DFT results

CuNi2B (C2/m, No. 12) was studied in r²SCAN, where its σ$_{abs}$/V for a small spherical nanoparticle in water at λ = 400–700 nm equals 22 μm²/μm³ and its σ$_{abs}$/V for a small spherical nanoparticle in water at λ = 700–1350 nm equals 4.5 μm²/μm³.

monoclinic Zn$_{2}$GeSiN$_{4}$ (P2$_{1}$, no. 4) was studied in r²SCAN, where its rigidity modulus equals 114 GPa, its tensile modulus equals 288 GPa, its transverse contraction ratio equals 0.26, its mass density equals 5.53 g/cm^3, its bulk modulus −V(∂P/∂V) equals 199 GPa and its Ranganathan–Ostoja-Starzewski anisotropy index equals 0.14.

Within r²SCAN, hexagonal PtCuZn$_{3}$Sn$_{2}$ (P6$_{3}$/mmc, no. 194) is found to have a reflectance (λ = 450 nm) of 66 %, a reflectance (λ = 550 nm) of 68 %, a reflectance (λ = 633 nm) of 69 % and a reflectance (λ = 650 nm) of 68 %.

trigonal SrMnSeO$_{6}$ (P312, no. 149) was studied in r2SCAN+U, where its Mn quadrupolar coupling magnitude equals 14.1 MHz, its Mn NQR frequency ν$_{NQR}$ (highest line) equals 4.24 MHz, its EFG V$_{zz}$ (Se) equals 0.93 ×10²¹ V/m², its (V$_{xx}$ − V$_{yy}$)/V$_{zz}$ at the Se site equals 0.06, its EFG V$_{zz}$ (O) equals 12.6 ×10²¹ V/m² and its (V$_{xx}$ − V$_{yy}$)/V$_{zz}$ at the O site equals 0.77.

MgMnInO4 (P4122) was studied in r2SCAN+U, where its closest Mn–O contact distance equals 1.95 Å, its closest Mg–O contact distance equals 2.04 Å and its closest In–O contact distance equals 2.05 Å.

Y6GeTe2Se3 (C2/m) was studied in r2SCAN+rVV10, where its reflectance (λ = 450 nm) equals 27 %, its reflectance (λ = 550 nm) equals 25 %, its reflectance (λ = 633 nm) equals 22 % and its reflectance (λ = 650 nm) equals 22 %.

orthorhombic SrScRh$_{6}$B$_{4}$ (Pmmm, no. 47) was studied in r²SCAN, where its magnetization M equals 0.02 μB/atom.

monoclinic La$_{4}$RhSn (P2$_{1}$/m, no. 11) was studied in r²SCAN, where its DOS(E$_{F}$) (with SOC) equals 0.69 per eV per atom.

Within r²SCAN, orthorhombic Zr$_{6}$IrC$_{4}$ (Cmcm, no. 63) is found to have a ρλ product along the least favorable axis of 64.6 ×10⁻¹⁶ Ω m².

monoclinic Mg$_{8}$CuGa$_{2}$ (C2/m, no. 12) was studied in r²SCAN, where its average Bader charge of Mg equals 1.36 e, its average Bader charge of Cu equals -4.01 e and its average Bader charge of Ga equals -3.44 e.

tetragonal ZrTi$_{2}$Ga$_{5}$ (I4/mmm, no. 139) was studied in r²SCAN, where its ε$_{2}$ at 0.5 eV excluding the intraband (Drude) term equals 35, its ε$_{2}$ at 0.75 eV excluding the intraband (Drude) term equals 27, its ε$_{2}$ at 1 eV excluding the intraband (Drude) term equals 21, its ε$_{2}$ at 1.25 eV excluding the intraband (Drude) term equals 25, its ε$_{2}$ at 1.5 eV excluding the intraband (Drude) term equals 25 and its ε$_{2}$ at 2 eV excluding the intraband (Drude) term equals 26.

monoclinic Ti$_{3}$Co$_{2}$Pd$_{2}$As$_{4}$ (Pm, no. 6) was studied in r²SCAN, where its magnetization M equals 0.13 μB/atom.

FeGe2 (P4/mmm) was studied in r²SCAN, where its magnetization M equals 0.61 μB/atom.

cubic SrCaMgZn (F$\bar{4}$3m, no. 216) was studied in r²SCAN, where its Sr-4d N(E$_{F}$) per eV per Sr atom equals 1.13, its Ca-3d N(E$_{F}$) per eV per Ca atom equals 0.64 and its Zn-3d N(E$_{F}$) per eV per Zn atom equals 0.004.

cubic MgHfNiCu (F$\bar{4}$3m, no. 216) was studied in r²SCAN, where its plasma energy equals 5.29 eV, its root-mean-square Fermi velocity equals 5.11 ×10⁵ m/s and its ρλ equals 9.36 ×10⁻¹⁶ Ω m².

monoclinic BaAg$_{2}$SiSe$_{2}$S$_{2}$ (C2, no. 5) was studied in r2SCAN+rVV10, where its average volume per atom equals 24.1 Å^3/atom.

TiTa6Rh (Amm2) was studied in r²SCAN, where its calculated band gap E$_{g}$ equals 0.00 eV.

Within r²SCAN, Sc6CoZn5 (Cmmm) is found to have a plasma energy of 3.30 eV, a root-mean-square Fermi velocity of 3.41 ×10⁵ m/s, a ρλ of 16.4 ×10⁻¹⁶ Ω m², a ħω_p,min of 2.50 eV, a highest plasma frequency ω$_{p}$ in any direction of 3.84 eV and a product of resistivity and electron mean free path along the most favourable axis of 12.2 ×10⁻¹⁶ Ω m².

beta-Au$_{7}$Ga$_{2}$ was studied in r²SCAN, where its plasma energy equals 5.10 eV, its root-mean-square Fermi velocity equals 8.23 ×10⁵ m/s, its ρλ equals 16.3 ×10⁻¹⁶ Ω m², its ħω_p,min equals 4.45 eV, its highest plasma frequency ω$_{p}$ in any direction equals 5.39 eV and its product of resistivity and electron mean free path along the most favourable axis equals 14.9 ×10⁻¹⁶ Ω m².

tetragonal Hf$_{2}$AlGe$_{4}$ (P$\bar{4}$m2, no. 115) was studied in r²SCAN, where its Hf-5d N(E$_{F}$) per eV per Hf atom equals 0.35, its Al-3p N(E$_{F}$) per eV per Al atom equals 0.089, its Ge-4s N(E$_{F}$) per eV per Ge atom equals 0.018 and its Ge-4p N(E$_{F}$) per eV per Ge atom equals 0.24.

K2PbNi(NO2)6 (Fm-3) was studied in r2SCAN+U shifted to the HSE06 gap, where its static refractive index n(0) equals 1.77, its high-frequency dielectric constant equals 3.13, its index of refraction at 589 nm equals 1.81, its Abbe coefficient equals 23, its direct optical absorption onset E$_{onset}$ at 1 μm⁻¹ equals 3.38 eV and its calculated absorption onset energy minus bandgap equals 0.13 eV.

Within r²SCAN, Hf2CoCu (Fm-3m) is found to have an average Bader charge of Hf of 1.33 e, an average Bader charge of Co of -1.46 e and an average Bader charge of Cu of -1.21 e.

tetragonal Y$_{2}$RuPt$_{3}$Si$_{4}$ (P$\bar{4}$m2, no. 115) was studied in r²SCAN, where its compression modulus equals 174 GPa.

Within r2SCAN+rVV10, monoclinic Na$_{4}$EuSi$_{2}$Se$_{6}$ (C2, no. 5) is found to have an EFG V$_{zz}$ (Eu) of -2.95 ×10²¹ V/m², a (V$_{xx}$ − V$_{yy}$)/V$_{zz}$ at the Eu site of 0.08, a Eu quadrupolar coupling magnitude of 64.4 MHz, a Eu NQR frequency ν$_{NQR}$ (highest line) of 19.3 MHz, an EFG V$_{zz}$ (Si) of -3.27 ×10²¹ V/m² and a (V$_{xx}$ − V$_{yy}$)/V$_{zz}$ at the Si site of 0.10.